r2SCAN+rVV10 run on freestanding Hf0.5Zr0.5O2 membrane with (010) faces and 6 cation layers, derived from the antipolar orthorhombic Pbca polymorph, indexed with a = 10.0 Å, b = 5.2 Å, c = 5.1 Å, Hf and Zr on alternating planes, each surface with 2 NH in place of O per 51 Å² (remark: not checked against measurements; sensitive to the arrangement of H) finished: mean cation–N bond length for 4-coordinate N on the lower-vacuum-level side = 2.18 Å, average Bader charge of N bonded to 4 cations at the surface with the lower vacuum level = -1.72 e, average bond length of NH2 bonded to 2 cations on the surface with the lower vacuum level = 2.26 Å, average net Bader charge of NH2 with 2 cation neighbors at the lower-vacuum-level surface = -0.61 e, mean cation–O bond length for 2-coordinate O on the lower-vacuum-level side = 1.98 Å, average Bader charge of O bonded to 2 cations at the surface with the lower vacuum level = -1.24 e